First-principles data

When Ge migration by the vacancy mechanism in Ti3SiC2 (space group P63/mmc) (on Si's site, paired with a vacancy of Si) is calculated with RPBE on r2SCAN geometries (remark: not checked against measurements), the impurity–vacancy binding energy (positive if attractive) is 0.01 eV. When Zn migration by the vacancy mechanism in Ta2AlC (space group P63/mmc) (on Al's site, paired with a vacancy of Al) is calculated with RPBE on r2SCAN geometries (remark: not checked against measurements), the impurity–vacancy binding energy (positive if attractive) is -0.05 eV. We ran PBEsol on r2SCAN geometries on vacancy-mediated migration of gold in cubic AlOs (space group Pm-3m) (occupying the Os lattice site, associated with a missing Os atom) (remark: not checked against measurements) and found that its impurity–vacancy binding energy (positive if attractive) is 0.25 eV. When vacancy-mediated migration of calcium in tetragonal copper dialuminide (CuAl2) (space group I4/mcm) (occupying the Al lattice site, associated with a missing Al atom) is calculated with RPBE on r2SCAN geometries (remark: not checked against measurements), the impurity–vacancy binding energy (positive if attractive) is 1.37 eV. We ran DFT (r2SCAN) on vacancy-mediated migration of silver in hexagonal palladium silicide (Pd2Si) (space group P-62m) (occupying the Pd lattice site, associated with a missing Pd atom) (remark: not checked against measurements) and found that its impurity–vacancy binding energy (positive if attractive) is 0.02 eV. When vacancy-mediated migration of iron in hexagonal AlNTi2 (space group P6_3/mmc) (occupying the Al lattice site, associated with a missing Al atom) is calculated with DFT (r2SCAN) (remark: not checked against measurements), the impurity–vacancy binding energy (positive if attractive) is -0.01 eV. We ran RPBE on r2SCAN geometries on vacancy-mediated migration of germanium in orthorhombic zirconium disilicide (ZrSi2) (space group Cmcm) (substitutional on the Si site, bound to V_Si, lattice parameters c < a < b) (remark: not checked against measurements) and found that its impurity–vacancy binding energy (positive if attractive) is 0.07 eV. When Cu migration by the vacancy mechanism in NbSi2 (space group P6222) (on Si's site, paired with a vacancy of Si) is calculated with PBEsol on r2SCAN geometries (remark: not checked against measurements), the impurity–vacancy binding energy (positive if attractive) is -0.10 eV. We ran optB86b-vdW on r2SCAN geometries on In migration by the vacancy mechanism in Ni3Si (space group Pm-3m) (starting from In on Ni's site and a vacancy of Ni, whose lowest pair has In moved to Si's site) (remark: not checked against measurements; the host rearranges differently round the pair and the lone vacancy) and found that its impurity–vacancy binding energy (positive if attractive) is 0.56 eV. We ran optB86b-vdW on r2SCAN geometries on vacancy-mediated migration of cadmium in hexagonal niobium nitride (NbN) (space group P-6m2) (occupying the N lattice site, associated with a missing N atom) (remark: not checked against measurements; a structure wasn't relaxed in its final electronic state) and found that its impurity–vacancy binding energy (positive if attractive) is 0.73 eV. We ran DFT (r2SCAN) on vacancy-mediated migration of sodium in tetragonal niobium trialuminide (NbAl3) (space group I4/mmm) (occupying the Al lattice site, associated with a missing Al atom) (remark: not checked against measurements) and found that its impurity–vacancy binding energy (positive if attractive) is -0.09 eV. We ran PBEsol on r2SCAN geometries on vacancy-mediated migration of bismuth in cubic titanium nitride (TiN) (space group Fm-3m) (occupying the N lattice site, associated with a missing N atom) (remark: not checked against measurements) and found that its impurity–vacancy binding energy (positive if attractive) is 0.26 eV. When vacancy-mediated migration of silicon in hexagonal tantalum nitride (TaN) (space group P-62m) (occupying the Ta lattice site, associated with a missing Ta atom) is calculated with PBEsol on r2SCAN geometries (remark: not checked against measurements; may not be converged with the cell's size), the impurity–vacancy binding energy (positive if attractive) is -0.04 eV. When vacancy-mediated migration of antimony in cubic AlSc (space group Pm-3m) (occupying the Sc lattice site, associated with a missing Sc atom) is calculated with PBEsol on r2SCAN geometries (remark: not checked against measurements; may not be converged with the cell's size; the host rearranges differently round the pair and the lone vacancy; in the lowest pair an atom of Al has filled the Sc vacancy and left its own site empty), the impurity–vacancy binding energy (positive if attractive) is 0.88 eV. When Au migration by the vacancy mechanism in RuTi (space group Pm-3m) (on Ti's site, paired with a vacancy of Ti) is calculated with DFT (r2SCAN) (remark: not checked against measurements; may not be converged with the cell's size), the impurity–vacancy binding energy (positive if attractive) is -0.26 eV. When vacancy-mediated migration of rhodium in cubic trimolybdenum silicide (Mo3Si) (space group Pm-3n) (occupying the Mo lattice site, associated with a missing Mo atom) is calculated with RPBE on r2SCAN geometries (remark: not checked against measurements), the impurity–vacancy binding energy (positive if attractive) is 0.75 eV. When vacancy-mediated migration of gold in trigonal Al3Ni2 (space group P-3m1) (occupying the Al lattice site, associated with a missing Al atom) is calculated with DFT (r2SCAN) (remark: not checked against measurements; the host rearranges differently round the pair and the lone vacancy; in the lowest pair an atom of Ni has filled the Al vacancy and left its own site empty), the impurity–vacancy binding energy (positive if attractive) is 0.23 eV. When vacancy-mediated migration of scandium in cubic hafnium nitride (HfN) (space group Fm-3m) (occupying the Hf lattice site, associated with a missing Hf atom) is calculated with RPBE on r2SCAN geometries (remark: not checked against measurements), the impurity–vacancy binding energy (positive if attractive) is 0.00 eV. We ran optB86b-vdW on r2SCAN geometries on vacancy-mediated migration of germanium in cubic ruthenium monosilicide (RuSi) (space group Pm-3m) (occupying the Ru lattice site, associated with a missing Ru atom) (remark: not checked against measurements; may not be converged with the cell's size) and found that its impurity–vacancy binding energy (positive if attractive) is 0.29 eV. When Nb migration by the vacancy mechanism in TiSi2 (space group Cmcm) (on Ti's site, paired with a vacancy of Ti, axes a < c < b) is calculated with RPBE on r2SCAN geometries (remark: not checked against measurements), the impurity–vacancy binding energy (positive if attractive) is 0.13 eV. We ran optB86b-vdW on r2SCAN geometries on Zr migration by the vacancy mechanism in Ti2AlC (space group P63/mmc) (on Al's site, paired with a vacancy of Al) (remark: not checked against measurements) and found that its impurity–vacancy binding energy (positive if attractive) is 0.03 eV. When vacancy-mediated migration of zirconium in tetragonal CNTi2 (space group I4_1/amd) (ordered alloy, substitutional on the Ti site, paired with a Ti vacancy) is calculated with RPBE on r2SCAN geometries (remark: not checked against measurements), the impurity–vacancy binding energy (positive if attractive) is 0.13 eV. When vacancy-mediated migration of gallium in cubic rhodium aluminide (RhAl) (space group Pm-3m) (occupying the Al lattice site, associated with a missing Al atom) is calculated with DFT (r2SCAN) (remark: not checked against measurements), the impurity–vacancy binding energy (positive if attractive) is 0.12 eV. When vacancy-mediated migration of bismuth in hexagonal niobium diboride (NbB2) (space group P6/mmm) (occupying the Nb lattice site, associated with a missing Nb atom) is calculated with RPBE on r2SCAN geometries (remark: not checked against measurements), the impurity–vacancy binding energy (positive if attractive) is 0.36 eV. When Na migration by the vacancy mechanism in Ta2C (space group P-3m1) (on Ta's site, paired with a vacancy of Ta) is calculated with DFT (r2SCAN) (remark: not checked against measurements), the impurity–vacancy binding energy (positive if attractive) is 1.35 eV. We ran optB86b-vdW on r2SCAN geometries on vacancy-mediated migration of gold in trigonal diniobium nitride (Nb2N) (space group P-31m) (occupying the Nb lattice site, associated with a missing Nb atom) (remark: not checked against measurements) and found that its impurity–vacancy binding energy (positive if attractive) is 0.59 eV. When vacancy-mediated migration of zirconium in orthorhombic dinickel silicide (Ni2Si) (space group Pnma) (substitutional on the Ni site, paired with a Ni vacancy, b < a < c setting) is calculated with RPBE on r2SCAN geometries (remark: not checked against measurements), the impurity–vacancy binding energy (positive if attractive) is 0.37 eV. We ran PBEsol on r2SCAN geometries on vacancy-mediated migration of lanthanum in cubic tantalum carbide (TaC) (space group Fm-3m) (occupying the Ta lattice site, associated with a missing Ta atom) (remark: not checked against measurements) and found that its impurity–vacancy binding energy (positive if attractive) is -0.06 eV. When vacancy-mediated migration of germanium in tetragonal N2TaTi (space group I4_1/amd) (ordered alloy, substitutional on the N site, paired with a N vacancy) is calculated with optB86b-vdW on r2SCAN geometries (remark: not checked against measurements), the impurity–vacancy binding energy (positive if attractive) is 0.61 eV. When vacancy-mediated migration of indium in hexagonal titanium diboride (TiB2) (space group P6/mmm) (occupying the Ti lattice site, associated with a missing Ti atom) is calculated with optB86b-vdW on r2SCAN geometries (remark: not checked against measurements; may not be converged with the cell's size), the impurity–vacancy binding energy (positive if attractive) is 0.23 eV. We ran DFT (r2SCAN) on vacancy-mediated migration of lithium in tetragonal Al3Ru2 (space group I4/mmm) (occupying the Ru lattice site, associated with a missing Ru atom) (remark: not checked against measurements) and found that its impurity–vacancy binding energy (positive if attractive) is 0.44 eV. We ran optB86b-vdW on r2SCAN geometries on vacancy-mediated migration of platinum in cubic purple plague (AuAl2) (space group Fm-3m) (starting from an Pt_Al–V_Al pair, whose minimum-energy arrangement puts Pt on the Au sublattice) (remark: not checked against measurements; the host rearranges differently round the pair and the lone vacancy) and found that its impurity–vacancy binding energy (positive if attractive) is 0.77 eV.